Calculated properties

Formula & Space group & Case & Theory & Theoretical energy band gap [eV] & experiment \\
\hline
ZrTiS$_{4}$Br$_{4}$ & C2 & - & HSE12s+SOC & 2.16 & - \\
sodium tantalum bismuth oxide Na$_{2}$TaBiO$_{6}$ & R3 & at 2 GPa & HSEsol & 2.83 & - \\
Sn$_{2}$GeSiO$_{8}$ & Cmmm & - & GGA-PBEsol & 1.40 & - \\
V2MoAl & Immm & - & PBEsol+DMFT & 0.00 & - \\
intermetallic Sc$_{2}$FeRuIn$_{2}$ & Amm2 & +3.6% uniaxial strain along [100], other dimensions held & r²SCAN+rVV10 & 0.19 & - \\
intermetallic Ba$_{2}$NiLi & R3m & - & LDA (VWN) & 0.00 & - \\
KLaGe$_{2}$O$_{6}$ & Imm2 & - & HSE & 2.25 & - \\
Mg3N2 & R-3c & -0.5% uniaxial strain along [0001] & HSE & 2.33 & unstrained Mg3N2 (anti-bixbyite, Ia-3): band gap 2.8 eV \\
LuCo$_{2}$BGe & I4mm & on the lattice of LaCo2BGe & HSE & 0.00 & - \\
intermetallic TiIrRhPb & I$\bar{4}$m2 & - & GGA-PBEsol & 0.00 & - \\
HfTi2Zn3 & P4/mmm & - & r²SCAN & 0.00 & - \\
molybdenum tin oxide MoSnO$_{4}$ & P2$_{1}$3 & -1.5% biaxial strain in the (001) plane & HSE & 3.87 & - \\
Ru$_{2}$As$_{3}$P & Pm & - & GGA-PBEsol & 0.33 & - \\
HfMo2TiN2 & Pm & on the lattice of HfZr2TiN2 & HSE & 0.00 & - \\
magnesium zinc arsenide Mg$_{2}$ZnAs$_{2}$ & P3m1 & - & N12-SX & 1.10 & - \\
Be2CdZn2S5 & R3m & +2% biaxial strain in the (11-20) plane & AK13 & 3.35 & - \\
BaCN$_{2}$ (barium carbodiimide) & R$\bar{3}$m & - & GW (G0W0 from r²SCAN) & 4.67 & - \\
B2 rhodium aluminide & Pm$\bar{3}$m & +2% uniaxial strain along [110] & GGA-PBEsol & 0.00 & - \\
double perovskite Cs$_{2}$NaInF$_{6}$ & - & - & HSE & 7.76 & - \\
monoclinic gallia & - & +1% biaxial strain in the (001) plane & B3PW91 & 4.27 & unstrained Ga2O3 (monoclinic, C2/m): band gap 4.9 eV \\
P$_{2}$S$_{3}$ (diphosphorus trisulfide) & Pmn2$_{1}$ & - & HSE06+D3(BJ) & 3.16 & - \\
Hf$_{2}$VSe$_{4}$Te$_{2}$ & P3m1 & - & N12-SX & 0.00 & - \\
K2GaInO4 & P2/m & - & HSE & 3.98 & - \\
SiGeCl$_{4}$ & Pmn2$_{1}$ & +3% biaxial strain in the (100) plane & PBEsol+D3(BJ) & 1.91 & - \\